When Ti$_2$B$_2$N (space group R$\bar{3}$m) is calculated with DFT-r2SCAN, the atomic volume is 8.9 Å³ per atom.

We ran r2SCAN+rVV10 on RhPtSb (space group Pnma) and found that its atomic volume is 17.0 Å³ per atom.

When NaSr2SbO (space group P4/mmm) is calculated with r2SCAN+rVV10, the atomic volume is 24.3 Å³ per atom.

We ran DFT-r2SCAN on RbGe$_3$As$_3$ (space group Pnma) and found that its atomic volume is 28.6 Å³ per atom.

We ran DFT-HSE06 on NaScSe$_2$ (space group R$\bar{3}$m) and found that its atomic volume is 23.0 Å³ per atom.

We ran DFT-HSE06 on Ag$_2$PdPtS$_4$ (space group Pbam) and found that its atomic volume is 19.5 Å³ per atom.

We ran DFT-r2SCAN on ZrTiS$_3$ (space group C2/m) and found that its atomic volume is 19.4 Å³ per atom.

We ran DFT-r2SCAN on Cs3KHf2O6 (space group P21/m) and found that its atomic volume is 20.7 Å³ per atom.